Calculated properties

r2SCAN+rVV10 predicts that the reaction Te-O + H2O → Te-OH + H-O of one molecule with one Te-O bond in amorphous-phase TeO2 (at one typical 1.86 Å bond of the attacked TeO4 unit, leaving O shared by 2 Te with a bond angle of 156°, product-state values) (remark: a learned potential made the glass) has a Bader charge on the attacked Te atom of 2.40 e, a QTAIM charge of the leaving O atom of -1.26 e, a Bader charge of the oxygen from the molecule of -1.24 e and a partial charge (Bader) on the transferred H of 0.63 e.